CdB2ZrO6 [R-3], +2% biaxial strain in the (0001) plane / PBEsol / mean electron mass: 0.58 electron masses
Y2O3 [R-3c] / PBE / mean electron mass: 0.50 electron masses
corundum-type Rh2O3, biaxial ε∥ = +1.6%, (0001) plane / r2SCAN / mean electron mass: 2.23 electron masses
Al2 As2 Ga1 P1 [I-4m2], under 2 GPa pressure / PBE+D3 (remark: doubtful) / mean electron mass: 0.34 electron masses